Simulation summary

According to r²SCAN on HSE06 geometries, Al on Zr's site next to N on O's site in monoclinic ZrO2 [P21/c] (charge +1, spin 1/2, on the O site with 3 Zr at a mean 2.09 Å, about C1 symmetry, nucleus: Zr with 7 O at 2.01 to 2.37 Å, 2.97 Å from the atom with the most spin) (remark: this charge is never the stable one; the isotropic part is numerically unsure by about 3 MHz; the isotropic part lacks core polarization; in a test radical the isotropic part was over 25% off the all-electron value) has an isotropic ⁹¹Zr hyperfine coupling a of -4.71 MHz.